Relaxed structures from a DFT study of these cases:
- an O vacancy with added H near the interface of amorphous Hf0.5Zr0.5O2 on amorphous SiO2
- an O vacancy near the interface of amorphous Hf0.5Zr0.5O2 on amorphous SiO2

They can include metastable forms and reference structures, such as a clean host or a free molecule. Learned potentials proposed many of the starting structures, and made any amorphous part.

A periodic cell (HHf20O149Si35Zr20, charge +1), relaxed in HSE06:
225
Lattice="11 0 0 0 11 0 0 0 24.4819" pbc="T T T"
O 7.007 3.698 0.07
Hf 7.967 7.393 0.117
Si 7.975 2.392 0.177
Zr 3.232 10.765 0.302
O 0.713 8.671 0.487
O 1.118 3.32 0.591
O 7.028 1.272 0.948
Hf 4.265 7.595 0.961
O 9.274 2.834 1.081
Zr 10.558 4.72 1.164
O 6.179 8.037 1.23
Hf 10.745 10.267 1.268
O 1.506 0.265 1.369
O 8.64 5.859 1.435
O 8.99 8.739 1.427
Zr 7.277 10.134 1.523
O 3.926 0.888 1.927
O 9.081 0.191 2.027
O 3.389 9.29 1.953
Zr 2.193 2.159 2.096
O 0.556 5.97 2.37
O 4.179 3.355 2.494
O 3.352 6.721 2.54
Hf 5.645 1.953 2.715
O 7.356 3.015 2.979
O 0.177 9.108 2.995
O 5.824 10.834 2.961
O 0.22 1.746 3.06
Hf 9.25 1.971 3.116
Hf 7.792 5 3.109
O 9.753 4.21 3.228
O 1.732 3.682 3.443
Hf 1.627 7.674 3.359
O 7.544 9.208 3.355
Zr 9.319 8.3 3.496
O 5.862 5.494 3.567
Zr 3.679 10.5 3.573
Zr 3.858 5.006 3.655
O 2.547 1.093 3.998
O 8.237 6.66 4.241
O 8.211 0.662 4.406
Zr 0.312 5.068 4.393
O 10.888 7.165 4.565
O 2.707 8.83 4.602
O 5.361 1.715 4.677
O 2.151 6.05 4.705
Zr 6.685 10.189 4.9
Hf 1.103 2.112 5.002
O 9.932 2.493 5.259
O 4.678 10.212 5.276
O 3.869 3.921 5.393
O 7.491 4.442 5.379
O 9.198 9.035 5.425
O 6.166 8.261 5.527
O 0.223 0.312 5.584
Zr 6.525 6.296 5.592
O 4.477 6.364 5.653
O 1.237 3.94 5.878
O 10.087 5.346 6.066
Zr 9.184 0.525 6.157
Hf 4.173 8.416 6.247
Hf 4.449 2.217 6.374
Zr 9.808 7.359 6.426
Zr 8.883 3.778 6.574
Hf 2.765 5.22 6.636
O 2.404 1.621 6.689
O 7.319 10.764 6.757
O 7.975 6.681 7.117
Zr 0.95 10.321 7.109
O 0.463 8.296 7.168
O 8.37 1.961 7.282
O 2.792 9.629 7.441
O 4.857 0.602 7.606
O 5.89 2.926 7.66
O 3.299 6.981 7.672
O 9.959 10.504 7.793
O 1.168 5.711 7.88
O 3.415 3.754 8.028
O 5.083 8.791 8.023
Zr 6.754 1.047 8.319
O 0.181 3.069 8.267
O 5.787 5.754 8.361
Zr 1.955 2.275 8.622
O 8.893 4.355 8.555
Hf 1.652 7.611 8.704
O 1.099 0.414 8.76
Hf 4.043 10.347 9.046
Hf 7.803 6.091 9.143
O 9.827 6.734 9.137
Zr 10.904 4.75 9.234
Hf 5.148 4.027 9.343
Hf 4.829 7.33 9.448
O 6.078 10.532 9.647
O 8.462 1.119 9.731
O 3.442 1.35 9.662
O 6.877 7.711 9.779
O 3.153 8.534 9.776
O 0.433 8.994 9.834
Zr 10.227 10.837 9.793
O 6.011 2.248 10.171
O 6.942 4.583 10.293
O 3.839 5.719 10.32
O 1.035 6.387 10.272
O 1.522 3.827 10.539
Hf 8.099 2.914 10.659
O 9.112 9.309 10.739
Zr 10.429 7.665 10.94
H 4.117 3.561 11.011
O 9.923 3.793 10.97
Zr 7.089 9.417 10.978
O 10.984 1.083 11.076
O 5.144 8.37 11.345
O 4.012 10.647 11.4
Hf 4.326 1.683 11.518
O 8.713 6.48 11.451
Hf 2.293 5.525 11.722
Hf 0.392 2.757 11.962
Si 4.264 9.332 12.302
O 7.323 10.863 12.268
O 2.522 2.024 12.458
O 8.001 2.385 12.512
O 0.883 7.035 12.487
O 7.269 8.105 12.912
O 5.554 1.638 13.037
Si 8.36 6.887 12.966
O 2.935 8.759 12.998
Si 7.105 1.189 13.156
O 1.014 4.424 13.224
O 3.492 5.986 13.241
O 9.718 7.691 13.42
O 5.265 9.654 13.565
O 0.415 1.992 13.833
Si 1.935 1.505 13.92
Si 0.235 7.346 13.944
O 7.885 5.779 14.007
O 2.01 10.921 14.003
Si 6.306 8.591 14.188
Si 2.255 9.394 14.332
O 9.686 4.088 14.638
Si 4.394 6.056 14.562
O 5.529 7.243 14.572
O 0.846 8.667 14.591
O 7.566 0.883 14.671
Si 0.264 4.517 14.709
O 5.069 4.59 14.744
O 2.857 2.148 15.05
O 0.293 6.132 14.965
O 7.305 9.297 15.245
Si 8.395 4.849 15.256
O 3.194 9.229 15.614
O 7.24 3.871 15.833
Si 7.84 10.768 15.786
O 3.603 6.337 15.96
O 0.822 3.877 16.07
Si 5.631 3.865 16.085
O 9.387 10.849 16.279
O 5.053 2.374 16.35
Si 3.505 1.934 16.512
O 8.835 5.832 16.464
O 3.246 0.439 17.013
O 0.443 1.375 16.964
O 7.017 0.098 17.121
Si 3.427 9.855 17.079
Si 1.032 2.865 17.32
O 5.06 4.69 17.37
Si 4.315 6.136 17.409
Si 10.129 0.592 17.525
O 2.635 2.832 17.542
O 4.935 9.642 17.522
O 5.545 7.138 17.683
Si 8.98 5.761 18.074
O 2.492 9.07 18.125
Si 6.24 10.228 18.211
O 9.249 1.722 18.303
O 8.888 4.237 18.549
O 3.216 6.484 18.541
O 10.317 6.513 18.559
O 0.306 3.312 18.698
O 7.061 8.94 18.741
O 10.459 10.51 18.683
O 7.786 6.463 18.838
Si 6.54 7.421 18.916
Si 9.758 3.03 19.121
Si 2.663 7.872 19.205
O 5.961 0.174 19.477
O 1.256 7.577 19.858
Si 10.711 7.207 19.964
Si 9.911 10.177 20.175
O 9.902 8.571 20.303
O 5.883 7.108 20.354
O 3.653 8.397 20.388
O 8.426 10.746 20.446
Si 6.986 0.429 20.693
O 9.568 2.891 20.732
O 7.14 2.015 20.874
O 10.453 6.169 21.191
Si 4.674 7.549 21.319
O 10.89 10.895 21.259
Si 8.263 2.823 21.699
O 3.848 6.286 21.893
O 6.304 10.85 22.024
O 7.689 4.283 22.064
O 5.329 8.455 22.505
Si 0.392 0.331 22.721
O 0.949 1.87 22.73
Si 10.613 6.626 22.741
O 0.986 7.548 22.665
O 5.129 4.223 22.828
O 2.532 4.114 22.939
Si 3.811 5.139 23.048
O 8.488 2.063 23.138
Si 6.063 9.751 23.143
O 1.694 10.291 23.074
O 9.36 7.482 23.234
Si 6.633 4.62 23.252
Si 1.557 8.68 23.622
Si 1.883 2.822 23.671
O 6.752 6.151 23.659
O 10.751 5.418 23.825
O 10.386 0.011 23.913
O 7.433 9.391 23.945
O 3.124 8.613 24.031
O 2.982 1.829 24.339
O 5.171 10.375 24.353
O 3.881 5.907 24.464

A periodic cell (HHf20O149Si35Zr20, net moment 1 μB), relaxed in HSE06:
225
Lattice="11 0 0 0 11 0 0 0 24.4819" pbc="T T T"
O 7.05 3.676 0.07
Si 8.017 2.373 0.199
Hf 8.054 7.354 0.159
Zr 3.299 10.747 0.279
O 0.794 8.657 0.49
O 1.216 3.273 0.566
Hf 4.337 7.578 0.933
O 7.072 1.248 0.955
O 9.329 2.791 1.089
Zr 10.621 4.662 1.152
O 6.25 7.991 1.224
O 1.574 0.256 1.3
Hf 10.794 10.263 1.259
O 8.713 5.803 1.446
O 9.057 8.73 1.397
Zr 7.305 10.085 1.502
O 3.979 0.867 1.914
O 3.43 9.254 1.926
O 9.114 0.139 2.033
Zr 2.238 2.113 2.096
O 0.686 5.873 2.293
O 4.233 3.343 2.516
O 3.443 6.681 2.501
Hf 5.699 1.937 2.731
O 0.249 1.639 3.027
O 7.4 3.032 2.967
O 0.28 9.156 2.985
O 5.858 10.803 2.955
Hf 9.284 1.935 3.109
O 9.827 4.163 3.226
Hf 7.897 5.006 3.179
Hf 1.682 7.634 3.272
O 7.541 9.133 3.304
O 1.734 3.579 3.457
Zr 9.409 8.414 3.541
O 5.949 5.494 3.6
Zr 3.73 10.456 3.556
Zr 3.961 5.011 3.674
O 2.569 1.02 3.973
O 8.324 6.676 4.339
O 8.18 0.672 4.373
Zr 0.401 5.021 4.361
O 10.993 7.112 4.409
O 2.775 8.757 4.55
O 5.372 1.698 4.673
O 2.229 5.994 4.667
Zr 6.73 10.123 4.87
Hf 1.138 2.037 5
O 9.999 2.389 5.217
O 4.719 10.173 5.262
O 3.935 3.908 5.405
O 7.591 4.413 5.392
O 9.164 9.273 5.4
O 6.181 8.206 5.522
O 0.295 0.223 5.648
Zr 6.552 6.246 5.637
O 4.5 6.327 5.643
O 1.297 3.896 5.88
O 10.17 5.276 6.028
Zr 9.217 0.427 6.096
Zr 9.771 7.338 6.152
Hf 4.17 8.377 6.207
Hf 4.475 2.191 6.378
Zr 8.999 3.688 6.562
Hf 2.782 5.174 6.63
O 2.459 1.633 6.652
O 7.294 10.719 6.747
O 8.009 6.68 7.096
O 0.459 8.117 7.131
O 8.392 1.879 7.226
Zr 0.882 10.136 7.169
O 2.808 9.657 7.406
O 4.876 0.568 7.615
O 3.224 6.988 7.593
O 5.938 2.878 7.668
O 9.888 10.436 7.797
O 3.448 3.701 8.009
O 5.097 8.74 8.005
O 1.245 5.558 8.078
O 0.09 3.013 8.175
O 5.791 5.731 8.235
Zr 6.796 0.963 8.273
O 8.855 4.276 8.515
Zr 1.888 2.23 8.551
O 1.04 0.393 8.728
Hf 1.627 7.48 8.777
Hf 7.803 6.033 9.003
Hf 4.027 10.317 9.01
Hf 5.156 3.999 9.272
Zr 10.845 4.642 9.287
O 9.784 6.49 9.414
Hf 4.876 7.321 9.416
O 3.388 1.31 9.62
O 8.407 1.129 9.729
O 3.165 8.456 9.743
O 0.399 8.949 9.685
O 6.067 10.468 9.682
Zr 10.175 10.79 9.769
O 6.912 7.596 9.866
O 5.904 2.269 10.23
O 6.931 4.594 10.243
O 3.917 5.626 10.154
O 1.471 3.618 10.423
O 1.141 6.339 10.563
Hf 8.006 2.893 10.676
O 9.067 9.302 10.736
O 9.863 3.694 10.97
Zr 10.4 7.69 11.007
O 10.926 0.976 11.104
H 3.956 3.583 11.108
Zr 7.055 9.358 11.055
O 5.103 8.317 11.37
O 3.89 10.58 11.37
Hf 4.234 1.615 11.479
Hf 2.505 5.157 11.539
Hf 0.318 2.656 11.963
O 8.96 6.66 12.029
Si 4.176 9.282 12.297
O 7.305 10.876 12.26
O 2.446 1.977 12.44
O 7.878 2.408 12.539
O 0.372 7.837 12.691
O 5.444 1.58 13.012
O 0.989 4.401 13.082
O 3.474 5.872 13.112
O 7.248 8.213 13.097
O 2.921 8.676 13.111
Si 7.005 1.181 13.151
Si 8.386 7.074 13.45
O 5.192 9.728 13.51
O 0.358 1.902 13.82
Si 1.891 1.456 13.915
O 2.042 10.881 14.024
Si 0.054 7.629 14.246
O 7.707 5.884 14.298
Si 6.147 8.666 14.252
O 9.637 4.183 14.388
O 9.453 7.831 14.416
Si 0.225 4.603 14.546
Si 4.313 6.032 14.477
O 5.34 7.304 14.508
Si 2.31 9.375 14.458
O 7.436 0.898 14.68
O 5.062 4.608 14.711
O 0.417 6.178 14.817
O 2.797 2.171 15.015
O 0.955 8.716 15.018
Si 8.392 4.774 15.264
O 7.022 9.379 15.411
O 3.373 9.33 15.67
O 7.212 3.812 15.852
O 0.703 3.886 15.909
O 3.467 6.287 15.852
Si 7.65 10.841 15.857
Si 5.597 3.91 16.077
O 4.936 2.46 16.395
O 9.197 10.903 16.359
Si 3.387 2.009 16.506
O 9.114 5.453 16.533
O 0.287 1.451 16.942
O 3.085 0.525 17.033
O 6.825 0.274 17.166
Si 0.88 2.958 17.215
Si 3.35 9.953 17.158
O 5.067 4.827 17.321
Si 4.201 6.208 17.303
O 2.48 2.934 17.479
Si 9.998 0.666 17.553
O 5.314 7.354 17.552
O 4.761 9.845 17.852
Si 8.922 5.721 18.103
O 2.362 9.086 18.091
O 9.143 1.815 18.341
O 7.606 6.553 18.342
Si 6.168 10.378 18.315
O 3.095 6.49 18.447
O 0.146 3.478 18.567
O 10.183 6.558 18.629
Si 6.431 7.53 18.708
O 7.01 9.041 18.665
O 10.381 10.59 18.701
O 8.707 4.339 18.895
Si 9.683 3.102 19.176
Si 2.595 7.878 19.156
O 5.992 0.274 19.622
O 1.21 7.583 19.854
Si 10.668 7.233 20.002
O 5.888 7.127 20.179
Si 9.913 10.215 20.209
O 3.63 8.363 20.317
O 9.885 8.61 20.339
O 8.441 10.777 20.547
Si 7.032 0.506 20.815
O 9.678 2.854 20.788
O 7.212 2.091 20.945
O 10.455 6.174 21.212
Si 4.714 7.549 21.209
O 10.953 10.903 21.246
Si 8.375 2.848 21.761
O 3.945 6.267 21.823
O 7.836 4.32 22.126
O 6.348 10.946 22.151
O 5.396 8.491 22.356
Si 0.464 0.318 22.713
O 1.036 1.851 22.712
O 1.054 7.502 22.675
O 5.229 4.223 22.777
Si 10.674 6.591 22.765
O 2.63 4.09 22.905
Si 3.902 5.131 22.994
O 1.75 10.259 23.048
Si 6.124 9.714 23.136
O 8.569 2.05 23.173
Si 6.714 4.625 23.264
O 9.445 7.46 23.277
Si 1.99 2.794 23.646
Si 1.622 8.653 23.615
O 6.803 6.156 23.669
O 10.814 5.353 23.803
O 10.449 0 23.895
O 7.494 9.325 23.91
O 3.196 8.59 23.991
O 3.099 1.789 24.273
O 3.957 5.907 24.402
O 5.247 10.256 24.401

A periodic cell (Hf20O150Si35Zr20), relaxed in r2SCAN:
225
Lattice="11 0 0 0 11 0 0 0 24.4819" pbc="T T T"
Si 8.033 2.311 0.135
O 7.041 3.62 0.072
Hf 8.041 7.311 0.117
Zr 3.255 10.683 0.222
O 0.726 8.592 0.431
O 1.181 3.225 0.538
O 7.069 1.168 0.846
Hf 4.343 7.585 0.88
O 9.357 2.732 1.002
Zr 10.624 4.639 1.104
Hf 10.778 10.193 1.237
O 1.535 0.205 1.261
O 8.728 5.707 1.27
O 6.274 7.981 1.252
O 9.073 8.638 1.432
Zr 7.351 10.046 1.504
O 4.001 0.79 1.825
O 3.419 9.228 1.885
O 9.138 0.148 2.012
Zr 2.272 2.072 2.031
O 4.233 3.262 2.295
O 0.59 5.947 2.314
O 3.416 6.702 2.43
Hf 5.726 1.881 2.535
O 7.448 2.891 2.853
O 5.941 10.784 2.905
O 0.318 1.682 3.046
Hf 7.828 4.896 2.954
O 0.278 9.1 2.975
Hf 9.36 1.917 3.11
O 9.823 4.126 3.148
Hf 1.733 7.655 3.298
O 1.86 3.64 3.368
Zr 3.86 4.92 3.447
O 5.89 5.425 3.359
O 7.711 9.232 3.389
Zr 3.81 10.441 3.537
Zr 9.449 8.256 3.564
O 2.628 1.008 3.888
O 8.289 6.601 3.974
Zr 0.363 5.052 4.334
O 8.412 0.642 4.482
O 5.515 1.702 4.521
O 2.9 8.756 4.489
O 2.239 6.005 4.587
O 0.035 7.167 4.6
Zr 6.851 10.21 4.91
Hf 1.261 2.093 4.983
O 7.525 4.371 5.122
O 4.028 3.97 5.216
O 4.863 10.228 5.245
O 10.067 2.487 5.263
Zr 6.562 6.243 5.381
O 6.312 8.234 5.427
O 4.529 6.376 5.577
O 9.312 8.954 5.569
O 0.459 0.294 5.715
O 1.347 3.943 5.835
O 10.121 5.311 5.93
Zr 9.423 0.552 6.249
Hf 4.735 2.372 6.207
Hf 4.34 8.362 6.176
O 2.728 1.731 6.437
Zr 8.845 3.801 6.477
Hf 2.865 5.264 6.546
Zr 9.958 7.309 6.596
O 8.011 6.512 6.841
O 7.439 10.831 6.824
O 3.129 9.787 6.998
Zr 1.239 10.253 7.236
O 0.685 8.299 7.291
O 8.691 1.977 7.408
O 6.328 2.958 7.433
O 3.746 3.839 7.745
O 3.301 6.951 7.711
O 4.796 1.019 7.864
O 1.233 5.594 7.937
O 5.208 8.677 7.968
O 10.329 10.751 8.001
O 5.829 5.771 8.12
O 9.257 4.591 8.327
Zr 6.922 1.101 8.352
Zr 2.505 2.201 8.456
O 0.647 2.743 8.451
O 2.166 0.258 8.813
Hf 7.71 6.119 8.847
O 9.489 7.284 8.809
Hf 4.165 10.223 8.761
Hf 1.656 7.424 9.001
Hf 5.327 3.955 9.246
Zr 0.065 4.459 9.226
Hf 4.699 7.123 9.529
O 3.086 8.765 9.505
O 6.149 10.515 9.546
O 8.524 1.099 9.829
O 7.305 4.435 9.925
O 6.826 7.589 9.884
O 3.692 2.69 10.027
O 0.402 8.999 9.981
Zr 10.24 10.804 9.999
O 6.118 2.221 10.282
O 0.407 6.242 10.284
O 4.862 5.342 10.466
O 2.836 6.628 10.503
Hf 8.111 2.819 10.808
Zr 10.065 7.67 10.762
O 9.963 3.585 10.9
O 1.532 4.056 10.894
O 8.958 9.43 10.893
Zr 6.92 9.389 10.99
O 0.229 1.029 11.076
O 4.953 8.444 11.271
O 3.931 10.778 11.339
Hf 4.348 1.691 11.613
O 8.684 6.519 11.748
Hf 0.464 2.761 12.026
Hf 1.845 5.781 11.968
Si 4.064 9.398 12.221
O 7.005 10.957 12.254
O 2.564 2.054 12.556
O 0.393 7.168 12.585
O 8.004 2.386 12.694
O 2.718 8.791 12.884
O 7.039 8.111 12.981
Si 6.98 1.247 13.237
O 5.488 1.893 13.184
Si 8.172 6.932 13.203
O 0.709 4.432 13.38
O 3.16 6.006 13.465
O 5.02 9.676 13.54
O 0.387 1.878 13.845
Si 1.926 1.495 13.983
O 9.336 7.727 14.02
O 7.588 5.737 14.108
Si 10.924 7.453 14.125
O 2.137 10.928 14.092
Si 6.04 8.611 14.216
Si 2.153 9.362 14.317
O 5.262 7.275 14.629
O 0.689 8.775 14.623
O 7.413 0.852 14.732
Si 4.164 6.056 14.707
O 9.511 4.158 14.864
Si 0.079 4.605 14.879
O 4.882 4.602 14.876
O 2.755 2.209 15.14
O 0.212 6.218 15.117
O 7.026 9.307 15.3
Si 8.167 4.891 15.376
O 3.094 9.07 15.592
Si 7.678 10.727 15.828
O 7.075 3.856 15.966
Si 5.468 3.83 16.186
O 0.721 3.884 16.17
O 3.461 6.319 16.159
O 9.248 10.767 16.27
O 4.961 2.307 16.426
O 8.565 5.944 16.549
Si 3.416 1.863 16.566
O 3.185 0.326 16.943
O 0.328 1.319 16.933
Si 3.369 9.742 17.036
O 6.915 0.096 17.195
Si 0.939 2.793 17.347
Si 10.01 0.533 17.493
O 4.888 4.586 17.514
O 4.882 9.524 17.49
O 2.53 2.699 17.635
Si 4.25 6.079 17.553
O 5.573 6.998 17.714
Si 8.898 5.762 18.119
O 2.46 9.023 18.15
Si 6.15 10.151 18.23
O 9.128 1.673 18.261
O 8.844 4.205 18.483
O 10.278 6.494 18.517
O 0.226 3.207 18.74
O 3.233 6.483 18.739
O 7.032 8.884 18.716
O 10.351 10.455 18.657
Si 6.525 7.367 18.96
Si 9.659 2.971 19.084
O 7.791 6.423 19.051
Si 2.617 7.889 19.297
O 5.827 0.046 19.529
Si 10.643 7.183 19.938
O 1.171 7.624 19.867
Si 9.816 10.128 20.158
O 9.788 8.519 20.294
O 5.798 7.125 20.368
O 8.334 10.71 20.436
O 3.564 8.434 20.514
Si 6.885 0.368 20.708
O 9.466 2.828 20.687
O 7.023 1.962 20.866
O 10.43 6.098 21.13
O 10.816 10.844 21.221
Si 4.614 7.529 21.369
Si 8.181 2.762 21.667
O 3.815 6.228 21.886
O 7.651 4.234 22.056
O 6.245 10.79 22.064
O 1.012 7.449 22.607
O 5.347 8.355 22.57
Si 0.359 0.258 22.68
O 0.931 1.796 22.68
Si 10.645 6.518 22.688
O 5.125 4.166 22.849
O 2.532 4.045 22.881
Si 3.798 5.079 23.042
O 1.662 10.208 22.987
O 8.474 1.984 23.075
O 9.402 7.378 23.205
Si 6.111 9.656 23.172
Si 6.628 4.569 23.277
Si 1.907 2.731 23.601
Si 1.558 8.604 23.558
O 10.826 5.287 23.726
O 6.742 6.1 23.693
O 3.135 8.555 23.945
O 7.52 9.311 23.896
O 10.365 10.938 23.884
O 3.041 1.732 24.203
O 3.873 5.86 24.448
O 5.237 10.21 24.426
